At the DFT (LDA) level, CaLiBN2 (I-4m2) shows a cell volume per atom of 15.5 Å^3/atom.
According to HSEsol, Ni2NbMg (P4/mmm) has a K0 of 144 GPa.